Calculated properties

formula	symmetry	system	method	remark	surface energy [J/m²]
Ni3C (nickel carbide)	P6322	(11-20)-oriented surface, slab thickness = 4.5 Å	r2SCAN	-	2.48
CdHgSSe(11-20) surface	P3m1	slab thickness = 4.2 Å	PET-OMat-S (machine-learned potential)	-	0.15
ZrS	P4/nmm	(100) surface, 5.4 Å film	MS1	doubtful: it includes the strain energy of another functional's geometry	1.34
Li5NBr2(010) surface	Immm	slab thickness = 14.9 Å	MS1	doubtful: it includes the strain energy of another functional's geometry	0.37
intermetallic YRuSn2(001) surface	Cmcm	slab thickness = 14.7 Å	PBEsol	-	1.33
Cs3F2Cl(10-10) surface	P-3m1	slab thickness = 11.4 Å	r2SCAN+D4	-	0.38
Cs2Al2P2S(010) surface	C2/m	slab thickness = 5.9 Å	r2SCAN	-	0.49
intermetallic Ba2MgSn6(10-10) surface	P-3m1	slab thickness = 18.0 Å	HSE06	doubtful: it includes the strain energy of another functional's geometry	0.38
Ba2TaO4 (barium tantalum oxide)	I4/mmm	(001)-oriented surface, slab thickness = 13.3 Å	HSE06	doubtful: it includes the strain energy of another functional's geometry	0.28
intermetallic BaPtPdIn2(100) surface	P4/nmm	slab thickness = 4.7 Å	PET-MAD-S 1.6 (machine-learned potential)	-	0.71
BaMgAl2Si (barium magnesium aluminum silicide)	Imm2	(010)-oriented surface, slab thickness = 9.2 Å	PET-OMAD-S (machine-learned potential)	-	0.81
intermetallic MgInBi(110) surface	F-43m	slab thickness = 9.9 Å	WC	doubtful: it includes the strain energy of another functional's geometry	0.56